DFT results

With SCAN, we obtain for tetragonal Na2SrSbH [P4/mmm, #123] (constrained to the Na2CaSbH lattice) a calculated smallest direct gap of 1.377 eV.

Calculations on NbP2 [C2/m] (+0.5% biaxial strain in the (001) plane) with DFT-r2SCAN yield a lattice constant a of 8.917 Å, a lattice constant b of 3.311 Å, a lattice constant c of 7.547 Å, a density of 5.292 g/cm³, a mean distance to the nearest neighbour of 2.466 Å and a shortest distance from P to its first shell of neighbours of 2.202 Å. In experiments on unstrained NbP2 (C2/m), the density is 5.392 g/cm³ (X-ray).